First-principles data

formula; system; functional; remark; iridium 4f7/2 electron binding energy below the Fermi level after calibration against a single experimental peak [eV]; Ir 4f7/2 binding energy shift relative to the substrate peak [eV]
clean Ir(111) surface; "surface Ir atom (bonded to H and 9 Ir; level with the adsorbate-free surface's top heavy atom; one of 4 alike) beside reacted GeH4 (split into GeH (on Ir) and 3 × H (on Ir)), at a coverage of 0.98/nm²"; RPBE ΔSCF on r2SCAN+rVV10 geometries; "its lab check passed, but had no case like this; other products may be lower"; 60.36; -0.44